First-principles data

- AgAuC2O6 (space group R32), superlattice with 2/2 periodicity: GGA-PBEsol formation energy per atom -0.77 eV per atom
- Mn2B (space group I4/mcm): MS-PBEl computed energy gap 0.00 eV; vs experiment: Mn2B (phase not stated): band gap = 0 eV (a metal, no gap)
- W4Ni (space group I4/m): PET-OMat-S (machine-learned potential) cell volume per atom 15.3 Å³ per atom
- MnCoFe2Al8 (space group P4/mmm), superlattice with 1/1 periodicity: r²SCAN magnetic moment per atom 0.25 μB per atom
- CaRhSiN (space group P4/nmm): PET-OMat-S (machine-learned potential) elastic stiffness coefficient c44 62.11 GPa, VRH Poisson's ratio 0.305, longitudinal acoustic velocity (polycrystalline average) 6.190 km/s, transverse elastic wave velocity in the polycrystal 3.276 km/s, Debye temperature from elastic wave velocities 432.9 K
- NiPdSi (space group P4/nmm): N12-SX computed energy gap 0.00 eV
- LaCuSi (space group P63/mmc): MACE-MPA-0 (machine-learned potential) formation energy per atom -0.62 eV per atom
- hexagonal CdTe: GGA-PBEsol Voigt–Reuss–Hill shear modulus 13.79 GPa, Hill-averaged Young's modulus 37.29 GPa, elastic stiffness coefficient c11 61.04 GPa, elastic stiffness coefficient c12 35.02 GPa, elastic stiffness coefficient c13 28.37 GPa, elastic stiffness coefficient c33 71.55 GPa; vs experiment: CdTe (F-43m): shear modulus = 14.2 GPa, Young's modulus = 36.5 GPa